Formula; Symmetry; Case; Functional; Remark; Result
Ti6O; C2/m; P(O), 1 out of 4; BLYP; doubtful: it includes the strain energy of another functional's geometry; substitution energy 4.92 eV
Hf2Pt2S3Se5; P3m1; Sc(Hf) (site 2 of 2), 1 out of 8; PET-OMat-S+D3(BJ) (machine-learned potential); -; substitution energy -0.41 eV
VPt3; Pm-3m; Cr(V), 1 out of 8; PBEsol; -; substitution energy 0.64 eV
Al6N5P; R3; -; TASK; -; "strong-absorption onset (α = 10 μm⁻¹) 5.243 eV; reflectance at 589 nm 13.41 %; refractive index at a wavelength of 589 nm 2.156; extinction coefficient at 589 nm 0.000; refractive index at a wavelength of 193 nm 2.703; extinction coefficient at 193 nm 0.793"
ScSiSe3; R-3; sheet, 2 layers; HSE06+D3(BJ); -; calculated band gap Eg 2.13 eV
SrRh2Al2; P4/nmm; (100) surface, 4.3 Å film; PET-OMat-S (machine-learned potential); -; surface energy 1.00 J m-2
RbTl3I4; Cmmm; V(Rb)^{0}, periodic cell with 32 atoms; r2SCAN; -; "average outward relaxation of the first-neighbor shell around the defect 0.035 Å; maximum displacement of a host atom from its unrelaxed position 0.095 Å"
Rb2PuO2Br4; C2/m; -; HSE06; -; largest single-site spin moment (m_max) 2.330 μB
Ta4Mo5; I4/mmm; Hf(Ta), 1 out of 12; r²SCAN+SOC; doubtful: it includes the strain energy of another functional's geometry; substitution energy 0.52 eV
TiPtS2Se2; Pm; -; r²SCAN+rVV10; -; "unit-cell parameter a 5.884 Å; unit-cell parameter b 3.544 Å; lattice parameter c 5.928 Å"
LaTlSeTe; R3m; -; PBEsol; -; me* 0.92 m0
ordered GeS0.5Se0.5; -; 2D sheet; PBEsol; -; valence band maximum below the vacuum level 4.43 eV
Ti4VGa3; I4/mcm; -; PET-OMat-S (machine-learned potential); -; bulk modulus 120 GPa
Na3Cu3P2Se4S4; P1; -; PET-OMat-S+D3(BJ) (machine-learned potential); -; "speed of sound (shear waves, polycrystal) 1.765 km s⁻¹; elastic-constant Debye temperature TD 214.1 K"
K2NbSnO6; Fm-3m; -; HSE06; -; average DOS within approximately ±0.4 eV of the Fermi level 0.404 states/eV per atom
SrLa2RuO6; R-3; Cl(O), 1 out of 24; HSE06; -; "unit-cell parameter a 6.171 Å; lattice parameter c 13.91 Å; average distance from the impurity site to its closest neighbour 2.306 Å; ΔV_atom/V_atom 3.065 %"